Relaxed structures from a DFT study of a Ga vacancy near the interface of pseudomorphic Al0.25Ga0.75N on GaN(0001)

They can include metastable forms and reference structures, such as a clean host or a free molecule. Learned potentials proposed many of the starting structures, and made any amorphous part.

A periodic cell (Al40Ga279N320, charge +1), relaxed in HSE06:
639
Lattice="12.7344 11.0283 0 -12.7344 11.0283 0 0 0 25.7721" pbc="T T T"
N 0 1.83 0.718
N -4.782 4.595 0.71
N -1.6 4.6 0.718
N 4.787 4.6 0.716
N -6.369 7.351 0.666
N -3.187 7.356 0.712
N -0.013 7.36 0.674
N 3.192 7.362 0.716
N 6.367 7.353 0.667
N -11.142 10.106 0.712
N -7.962 10.102 0.711
N -4.777 10.109 0.71
N -1.6 10.113 0.711
N 1.592 10.109 0.711
N 4.776 10.112 0.71
N 7.962 10.109 0.71
N 11.14 10.104 0.71
N -9.552 12.852 0.674
N -6.369 12.869 0.711
N -3.186 12.868 0.666
N -0.002 12.869 0.71
N 3.183 12.866 0.666
N 6.368 12.87 0.71
N 9.552 12.867 0.666
N -4.774 15.624 0.71
N -1.59 15.622 0.71
N 1.589 15.621 0.71
N 4.775 15.622 0.71
N -3.184 18.382 0.71
N -0.001 18.379 0.666
N 3.182 18.381 0.71
N 1.594 4.597 0.958
Ga 3.236 3.639 1.348
Ga -3.2 3.667 1.343
Ga -4.785 6.436 1.339
Ga 1.585 6.499 1.348
Ga -6.367 9.18 1.339
Ga -0.007 9.204 1.344
Ga 6.369 9.188 1.338
Ga -7.952 11.936 1.344
Ga -4.769 11.949 1.337
Ga 7.961 11.95 1.336
Ga 11.126 11.938 1.342
Ga -1.599 11.956 1.338
Ga 1.596 11.955 1.337
Ga 4.771 11.955 1.337
Ga -3.18 14.7 1.338
Ga 0 14.705 1.349
Ga 3.182 14.699 1.336
Ga -4.778 17.466 1.338
Ga -1.587 17.463 1.337
Ga 1.586 17.462 1.337
Ga 4.778 17.462 1.337
Ga -0.002 20.207 1.339
Ga -0.051 3.647 1.362
Ga -1.598 6.442 1.355
Ga 4.788 6.442 1.353
Ga -9.552 9.184 1.352
Ga -3.188 9.194 1.352
Ga 3.188 9.208 1.355
Ga 9.549 9.187 1.351
Ga -11.139 11.938 1.355
Ga -6.352 14.701 1.355
Ga 6.362 14.705 1.35
N -3.186 3.674 3.295
N -0.008 3.672 3.309
N 3.19 3.67 3.3
N -4.779 6.434 3.294
N -1.593 6.436 3.301
N 1.589 6.444 3.3
N 4.777 6.435 3.3
N -9.552 9.189 3.302
N -6.368 9.187 3.293
N -3.185 9.191 3.302
N -0.002 9.191 3.295
N 3.183 9.193 3.302
N 6.366 9.189 3.293
N 9.55 9.19 3.301
N -11.142 11.946 3.301
N -7.96 11.946 3.295
N -4.775 11.949 3.292
N -1.595 11.95 3.293
N 1.593 11.949 3.292
N 4.773 11.95 3.292
N 7.96 11.949 3.292
N 11.139 11.947 3.295
N -6.366 14.704 3.302
N -3.184 14.703 3.293
N -0.001 14.704 3.3
N 3.182 14.702 3.292
N 6.366 14.705 3.301
N -4.778 17.463 3.293
N -1.591 17.462 3.292
N 1.589 17.462 3.292
N 4.776 17.462 3.292
N -0.001 20.216 3.294
Ga -0.003 1.829 3.942
Ga -4.779 4.596 3.935
Ga -1.601 4.598 3.942
Ga 1.592 4.596 3.932
Ga 4.782 4.598 3.942
Ga -6.37 7.351 3.937
Ga -3.19 7.354 3.938
Ga -0.007 7.359 3.945
Ga 3.188 7.358 3.941
Ga 6.371 7.355 3.94
Ga -11.145 10.103 3.937
Ga -7.959 10.105 3.936
Ga -4.778 10.111 3.934
Ga -1.595 10.114 3.935
Ga 1.59 10.114 3.935
Ga 4.778 10.113 3.934
Ga 7.958 10.111 3.933
Ga 11.142 10.106 3.935
Ga -9.549 12.858 3.945
Ga -6.366 12.864 3.936
Ga -3.185 12.868 3.936
Ga -0.001 12.867 3.932
Ga 3.183 12.868 3.935
Ga 6.366 12.866 3.933
Ga 9.548 12.865 3.938
Ga -4.772 15.625 3.935
Ga -1.592 15.624 3.932
Ga 1.592 15.623 3.932
Ga 4.772 15.624 3.932
Ga -3.183 18.379 3.933
Ga -0.001 18.378 3.936
Ga 3.182 18.377 3.933
N -0.001 1.837 5.891
N -4.776 4.596 5.888
N -1.594 4.596 5.891
N 1.591 4.596 5.884
N 4.775 4.596 5.891
N -6.369 7.352 5.889
N -3.186 7.352 5.89
N -0.002 7.353 5.893
N 3.183 7.353 5.891
N 6.367 7.353 5.891
N -11.144 10.109 5.89
N -7.96 10.109 5.889
N -4.777 10.11 5.888
N -1.593 10.11 5.888
N 1.59 10.11 5.888
N 4.775 10.11 5.888
N 7.958 10.11 5.887
N 11.142 10.109 5.888
N -9.552 12.866 5.893
N -6.368 12.866 5.888
N -3.185 12.867 5.889
N -0.001 12.866 5.887
N 3.183 12.866 5.888
N 6.366 12.866 5.887
N 9.55 12.866 5.89
N -4.776 15.624 5.888
N -1.593 15.624 5.887
N 1.591 15.623 5.887
N 4.774 15.623 5.887
N -3.185 18.38 5.887
N -0.001 18.38 5.889
N 3.182 18.38 5.887
Ga -3.187 3.676 6.529
Ga -0.001 3.676 6.528
Ga 3.183 3.677 6.528
Ga -4.777 6.433 6.527
Ga -1.595 6.434 6.53
Ga 1.591 6.434 6.528
Ga 4.776 6.434 6.529
Ga -9.552 9.188 6.527
Ga -6.368 9.19 6.527
Ga -3.185 9.192 6.527
Ga -0.001 9.194 6.529
Ga 3.183 9.193 6.528
Ga 6.367 9.192 6.527
Ga 9.549 9.19 6.526
Ga -11.144 11.945 6.53
Ga -7.958 11.946 6.529
Ga -4.776 11.947 6.527
Ga -1.592 11.948 6.526
Ga 1.59 11.949 6.526
Ga 4.775 11.948 6.526
Ga 7.957 11.947 6.526
Ga 11.14 11.946 6.529
Ga -6.366 14.704 6.528
Ga -3.184 14.705 6.526
Ga -0.001 14.705 6.525
Ga 3.182 14.705 6.525
Ga 6.365 14.704 6.526
Ga -4.775 17.461 6.527
Ga -1.593 17.461 6.526
Ga 1.591 17.461 6.525
Ga 4.773 17.461 6.526
Ga -0.002 20.217 6.527
N -3.185 3.676 8.481
N -0.001 3.677 8.483
N 3.182 3.677 8.481
N -4.776 6.433 8.481
N -1.593 6.433 8.482
N 1.591 6.433 8.48
N 4.774 6.433 8.482
N -9.552 9.19 8.483
N -6.368 9.191 8.48
N -3.185 9.191 8.483
N -0.001 9.191 8.481
N 3.182 9.191 8.483
N 6.366 9.191 8.48
N 9.55 9.19 8.482
N -11.144 11.947 8.482
N -7.96 11.947 8.481
N -4.777 11.947 8.48
N -1.593 11.948 8.48
N 1.59 11.947 8.48
N 4.774 11.947 8.479
N 7.958 11.947 8.48
N 11.142 11.947 8.481
N -6.368 14.704 8.483
N -3.185 14.705 8.48
N -0.001 14.704 8.481
N 3.182 14.705 8.479
N 6.366 14.704 8.482
N -4.776 17.461 8.48
N -1.593 17.461 8.479
N 1.591 17.461 8.479
N 4.774 17.461 8.479
N -0.001 20.219 8.48
Ga -0.001 1.837 9.119
Ga -4.776 4.596 9.118
Ga -1.594 4.596 9.119
Ga 1.592 4.596 9.12
Ga 4.774 4.596 9.119
Ga -6.369 7.352 9.115
Ga -3.186 7.351 9.119
Ga -0.001 7.353 9.117
Ga 3.183 7.352 9.119
Ga 6.367 7.353 9.116
Ga -11.145 10.109 9.119
Ga -7.959 10.109 9.118
Ga -4.778 10.11 9.118
Ga -1.592 10.111 9.118
Ga 1.589 10.111 9.119
Ga 4.776 10.111 9.118
Ga 7.957 10.11 9.118
Ga 11.142 10.109 9.118
Ga -9.552 12.866 9.117
Ga -6.368 12.865 9.119
Ga -3.185 12.867 9.115
Ga -0.001 12.866 9.117
Ga 3.182 12.867 9.115
Ga 6.366 12.865 9.118
Ga 9.549 12.866 9.116
Ga -4.775 15.624 9.118
Ga -1.594 15.624 9.117
Ga 1.592 15.624 9.117
Ga 4.773 15.624 9.117
Ga -3.184 18.379 9.118
Ga -0.001 18.38 9.115
Ga 3.182 18.378 9.118
N -0.001 1.836 11.075
N -4.774 4.596 11.074
N -1.595 4.596 11.075
N 1.593 4.597 11.075
N 4.772 4.597 11.075
N -3.185 7.35 11.074
N 3.182 7.35 11.075
N -6.369 7.352 11.068
N -0.001 7.352 11.069
N 6.366 7.352 11.069
N -11.146 10.111 11.074
N -7.958 10.111 11.074
N -4.779 10.111 11.074
N -1.591 10.111 11.074
N 1.588 10.111 11.074
N 4.777 10.111 11.074
N 7.955 10.111 11.073
N 11.144 10.111 11.074
N -9.552 12.867 11.069
N -6.368 12.864 11.074
N -3.185 12.866 11.068
N -0.001 12.864 11.073
N 3.182 12.866 11.068
N 6.366 12.864 11.073
N 9.549 12.866 11.069
N -4.774 15.625 11.074
N -1.595 15.625 11.073
N 1.593 15.625 11.073
N 4.772 15.625 11.073
N -3.185 18.378 11.073
N -0.001 18.38 11.068
N 3.182 18.377 11.073
Ga -3.185 3.674 11.711
Ga -0.001 3.676 11.701
Ga 3.183 3.674 11.712
Ga -4.779 6.434 11.711
Ga -1.591 6.435 11.712
Ga 1.589 6.435 11.712
Ga 4.776 6.435 11.712
Ga -9.552 9.19 11.7
Ga -6.368 9.188 11.711
Ga -3.185 9.191 11.7
Ga -0.001 9.189 11.712
Ga 3.183 9.191 11.7
Ga 6.366 9.189 11.711
Ga 9.549 9.19 11.7
Ga -11.142 11.948 11.712
Ga -7.962 11.948 11.712
Ga -4.774 11.948 11.711
Ga -1.595 11.949 11.711
Ga 1.593 11.949 11.711
Ga 4.772 11.949 11.711
Ga 7.959 11.948 11.711
Ga 11.139 11.948 11.712
Ga -6.368 14.704 11.7
Ga -3.184 14.702 11.711
Ga -0.001 14.705 11.7
Ga 3.182 14.702 11.711
Ga 6.365 14.704 11.7
Ga -4.778 17.463 11.711
Ga -1.591 17.462 11.711
Ga 1.589 17.462 11.711
Ga 4.776 17.462 11.711
Ga -0.001 20.215 11.711
N -0.001 3.676 13.65
N -9.552 9.19 13.648
N -3.185 9.191 13.648
N 3.182 9.191 13.649
N 9.549 9.19 13.648
N -6.368 14.705 13.649
N -0.001 14.704 13.648
N 6.366 14.704 13.648
N -3.185 3.642 13.672
N 3.182 3.642 13.674
N -4.807 6.451 13.671
N -1.563 6.451 13.673
N 1.56 6.451 13.674
N 4.804 6.451 13.673
N -6.368 9.155 13.672
N -0.001 9.156 13.672
N 6.366 9.156 13.672
N -11.114 11.964 13.673
N -7.99 11.964 13.672
N -4.746 11.965 13.672
N -1.623 11.965 13.672
N 1.621 11.965 13.672
N 4.744 11.965 13.672
N 7.987 11.965 13.671
N 11.111 11.964 13.672
N -3.185 14.67 13.672
N 3.182 14.67 13.671
N -4.806 17.479 13.671
N -1.563 17.479 13.671
N 1.56 17.478 13.671
N 4.804 17.479 13.671
N -0.001 20.183 13.671
Ga -0.002 1.839 14.287
Ga -4.779 4.595 14.286
Ga -1.592 4.594 14.287
Ga 1.589 4.594 14.287
Ga 4.776 4.594 14.286
Al -6.369 7.352 14.273
Ga -3.186 7.355 14.285
Al -0.001 7.353 14.273
Ga 3.183 7.355 14.286
Al 6.367 7.353 14.272
Ga -11.142 10.107 14.285
Ga -7.962 10.107 14.286
Ga -4.775 10.109 14.287
Ga -1.595 10.109 14.286
Ga 1.592 10.11 14.286
Ga 4.773 10.109 14.286
Ga 7.96 10.108 14.287
Ga 11.14 10.107 14.286
Al -9.551 12.866 14.273
Ga -6.368 12.868 14.286
Al -3.185 12.867 14.273
Ga -0.001 12.869 14.287
Al 3.182 12.867 14.273
Ga 6.366 12.868 14.287
Al 9.549 12.866 14.272
Ga -4.777 15.623 14.286
Ga -1.591 15.622 14.287
Ga 1.589 15.622 14.287
Ga 4.775 15.622 14.287
Ga -3.184 18.382 14.287
Al -0.001 18.38 14.273
Ga 3.182 18.381 14.287
N -0.002 1.873 16.245
N -4.808 4.578 16.243
N -1.563 4.577 16.245
N 1.56 4.578 16.247
N 4.805 4.577 16.245
N -6.369 7.352 16.169
N -3.187 7.388 16.243
N -0.001 7.353 16.17
N 3.182 7.388 16.245
N 6.368 7.353 16.168
N -11.114 10.09 16.243
N -7.991 10.091 16.244
N -4.747 10.092 16.244
N -1.624 10.093 16.244
N 1.621 10.093 16.244
N 4.745 10.093 16.244
N 7.988 10.092 16.244
N 11.111 10.09 16.243
N -9.551 12.866 16.17
N -6.368 12.901 16.243
N -3.185 12.867 16.169
N -0.001 12.901 16.244
N 3.182 12.867 16.169
N 6.366 12.901 16.244
N 9.548 12.866 16.168
N -4.806 15.606 16.244
N -1.563 15.606 16.244
N 1.56 15.606 16.244
N 4.804 15.606 16.244
N -3.184 18.415 16.244
N -0.001 18.38 16.169
N 3.182 18.414 16.244
Ga -3.188 3.667 16.841
Al -0.002 3.676 16.84
Ga 3.184 3.667 16.842
Ga -4.785 6.438 16.844
Ga -1.589 6.44 16.839
Ga 1.583 6.439 16.842
Ga 4.784 6.439 16.84
Al -9.552 9.188 16.841
Ga -6.368 9.181 16.845
Al -3.186 9.191 16.841
Ga -0.002 9.185 16.843
Al 3.183 9.193 16.839
Ga 6.367 9.183 16.845
Al 9.549 9.189 16.841
Ga -11.136 11.948 16.839
Ga -7.965 11.949 16.843
Ga 11.132 11.949 16.841
Ga -4.769 11.951 16.845
Ga -1.6 11.953 16.845
Ga 1.598 11.953 16.845
Ga 4.767 11.952 16.845
Ga 7.964 11.951 16.845
Al -6.366 14.703 16.839
Ga -3.184 14.696 16.845
Al -0.001 14.705 16.842
Ga 3.182 14.696 16.846
Al 6.365 14.704 16.841
Ga -4.783 17.466 16.844
Ga -1.586 17.465 16.845
Ga 1.583 17.465 16.845
Ga 4.781 17.465 16.845
Ga -0.001 20.208 16.844
N -0.001 3.676 18.74
N -9.552 9.188 18.735
N -3.186 9.192 18.735
N 3.183 9.194 18.733
N 9.549 9.189 18.735
N -6.366 14.703 18.733
N -0.001 14.704 18.735
N 6.365 14.704 18.735
N -3.188 3.637 18.8
N 3.183 3.639 18.808
N -4.81 6.452 18.803
N -1.564 6.455 18.798
N 1.558 6.453 18.808
N 4.81 6.454 18.799
N -6.368 9.152 18.804
N -0.002 9.157 18.802
N 6.366 9.154 18.804
N -11.111 11.961 18.798
N -7.99 11.964 18.802
N -4.744 11.966 18.804
N -1.626 11.967 18.804
N 1.623 11.967 18.805
N 4.742 11.967 18.804
N 7.99 11.966 18.804
N 11.106 11.963 18.801
N -3.184 14.667 18.804
N 3.182 14.667 18.804
N -4.808 17.48 18.804
N -1.56 17.48 18.804
N 1.558 17.479 18.804
N 4.806 17.479 18.804
N -0.001 20.179 18.804
Ga -0.002 1.835 19.39
Ga -4.787 4.592 19.404
Ga -1.596 4.596 19.39
Ga 1.585 4.593 19.39
Ga 4.789 4.595 19.394
Al -6.37 7.351 19.404
Ga -3.189 7.362 19.403
Al -0.008 7.358 19.394
Ga 3.189 7.366 19.394
Al 6.37 7.355 19.403
Ga -11.137 10.1 19.404
Ga -7.967 10.102 19.404
Ga -4.771 10.106 19.405
Ga -1.602 10.108 19.404
Ga 1.597 10.108 19.405
Ga 4.769 10.108 19.404
Ga 7.965 10.106 19.405
Ga 11.134 10.102 19.404
Al -9.551 12.858 19.394
Ga -6.368 12.873 19.404
Al -3.185 12.867 19.404
Ga -0.001 12.875 19.406
Al 3.182 12.867 19.405
Ga 6.366 12.875 19.405
Al 9.548 12.866 19.403
Ga -4.78 15.62 19.404
Ga -1.585 15.619 19.405
Ga 1.584 15.619 19.406
Ga 4.779 15.619 19.405
Ga -3.183 18.387 19.405
Al -0.001 18.378 19.405
Ga 3.182 18.386 19.405
N -6.37 7.351 21.296
N -0.009 7.356 21.286
N 6.368 7.354 21.296
N -9.554 12.858 21.286
N -3.187 12.867 21.296
N 3.182 12.866 21.297
N 9.552 12.868 21.297
N -0.001 18.378 21.296
N 0.001 1.866 21.35
N -4.81 4.577 21.365
N -1.568 4.584 21.35
N 1.56 4.578 21.384
N 4.811 4.582 21.355
N -3.188 7.391 21.366
N 3.189 7.392 21.355
N -11.111 10.087 21.366
N -7.993 10.088 21.365
N -4.747 10.092 21.366
N -1.628 10.093 21.365
N 1.622 10.09 21.367
N 4.743 10.092 21.365
N 7.992 10.092 21.366
N 11.11 10.089 21.365
N -6.371 12.904 21.367
N -0.001 12.903 21.366
N 6.367 12.904 21.365
N -4.808 15.606 21.365
N -1.56 15.604 21.365
N 1.558 15.604 21.366
N 4.806 15.604 21.365
N -3.184 18.417 21.365
N 3.182 18.415 21.365
Al -0.011 3.671 21.903
Ga 3.188 3.665 21.919
Ga 1.583 6.444 21.919
Ga -3.189 3.669 21.962
Ga -4.787 6.438 21.965
Ga -1.591 6.441 21.959
Ga 4.787 6.441 21.958
Al -9.552 9.185 21.967
Ga -6.368 9.179 21.965
Al -3.188 9.193 21.967
Ga -0.005 9.188 21.962
Al 3.184 9.195 21.965
Ga 6.368 9.185 21.966
Al 9.55 9.189 21.967
Ga -11.136 11.945 21.96
Ga -7.966 11.945 21.962
Ga 11.133 11.947 21.962
Ga -4.769 11.952 21.967
Ga -1.601 11.955 21.966
Ga 1.598 11.954 21.968
Ga 4.767 11.954 21.966
Ga 7.965 11.952 21.967
Al -6.365 14.705 21.964
Ga -3.183 14.696 21.966
Al -0.001 14.704 21.969
Ga 3.182 14.696 21.968
Al 6.364 14.704 21.967
Ga -4.781 17.466 21.966
Ga -1.585 17.464 21.967
Ga 1.583 17.463 21.968
Ga 4.78 17.464 21.967
Ga -0.002 20.205 21.966
N -0.21 3.555 23.788
N 3.405 3.503 23.851
N -3.194 3.639 23.925
N -4.814 6.452 23.925
N -1.569 6.46 23.926
N 4.818 6.46 23.924
N 1.552 6.714 23.851
N -6.365 9.145 23.925
N -9.551 9.184 23.864
N -3.188 9.194 23.864
N -0.012 9.171 23.925
N 3.188 9.204 23.863
N 6.369 9.155 23.926
N 9.548 9.188 23.863
N -7.983 11.948 23.925
N -11.109 11.954 23.926
N -4.742 11.968 23.926
N -1.63 11.975 23.925
N 1.625 11.969 23.926
N 4.742 11.972 23.925
N 7.994 11.969 23.926
N 11.105 11.957 23.925
N -6.355 14.704 23.863
N -3.181 14.666 23.925
N 0 14.705 23.863
N 3.182 14.665 23.926
N 6.363 14.704 23.863
N -4.808 17.482 23.926
N -1.558 17.48 23.926
N 1.556 17.479 23.926
N 4.808 17.479 23.926
N -0.003 20.173 23.925
Ga -4.795 4.595 24.53
Al -6.372 7.348 24.538
Ga -3.204 7.368 24.531
Al 6.381 7.362 24.539
Ga -11.14 10.084 24.531
Ga -7.958 10.085 24.53
Ga -4.776 10.109 24.529
Ga -1.611 10.125 24.53
Ga 1.594 10.115 24.53
Ga 4.78 10.121 24.53
Ga 7.966 10.11 24.529
Ga 11.134 10.092 24.53
Ga -6.364 12.868 24.53
Al -3.186 12.871 24.538
Ga -0.001 12.875 24.529
Al 3.183 12.869 24.538
Ga 6.368 12.874 24.529
Al 9.549 12.866 24.538
Ga -4.765 15.625 24.53
Ga -1.585 15.621 24.529
Ga 1.586 15.62 24.529
Ga 4.775 15.62 24.529
Ga -3.181 18.384 24.529
Al -0.001 18.374 24.538
Ga 3.182 18.378 24.529
Ga 0.005 1.786 24.554
Ga -1.635 4.627 24.554
Ga 4.83 4.626 24.552
Al -0.066 7.397 24.564
Ga 3.236 7.387 24.552
Al -9.547 12.788 24.564
